Simulation summary

compound & symmetry & case & method & remark & work function [eV] \\
\hline
La2In & Pnma & (001) surface, 4.9 Å film & BLYP & - & 2.2 \\
HfZr2Ti2N5 & I4mm & (110) surface, 8.9 Å film & GGA-PBEsol & - & 2.3 \\
YbHg2 & - & (11-20) film, about 10 Å thick, with Mg for the outermost Hg & TASK & - & 3.7 \\
Ti6Sn2O & Fm-3m & (111) surface, 4.8 Å film & r²SCAN+D3(BJ) & - & 4.4 \\
Ru₂ZnO₆(100) surface & P4₂/mnm, tetragonal & 9.1 Å film & r²SCAN & - & 6.4 \\
Mg₂RhAu(110) surface & P4/mmm, tetragonal & 6.9 Å film & HISS+SOC & - & 4.2 \\
SrAg2GaSi & - & (100) film, about 9 Å thick (on the ordered crystal's own axes) & TM & - & 3.5 \\
La₃Ta₂N₆(101) surface & I4/mmm, tetragonal & 11.9 Å film & GGA-PBEsol & - & 2.7 \\
Ti₂In₅(100) surface & P4/mbm, tetragonal & 5.0 Å film & HSE & - & 3.9 \\
Cu4Al & P-3m1 & (10-11) surface, 9.0 Å film & LDA & - & 4.7 \\
Co₃Pd(10-10) surface & P6₃/mmc, hexagonal & 8.9 Å film & HISS & doubtful: the result may owe much to the strain of another method's geometry & 4.3 \\
SrTl3 & - & (111) film, about 8 Å thick, with La for the outermost Sr & LDA+SOC & - & 3.6 \\
Ti2VPd8 & C2/m & (001) surface, 11.9 Å film & GGA-PBEsol & - & 4.1 \\
SrPuO₄(11-20) surface & R-3m, rhombohedral & 5.8 Å film & PBEsol+SOC & doubtful & 4.0 \\
TiTaWAl(110) surface & P4mm, tetragonal & 6.9 Å film & r²SCAN & - & 4.8 \\
Y₆RuRh₅(010) surface & Cmmm, orthorhombic & 7.2 Å film & r²SCAN & - & 3.8 \\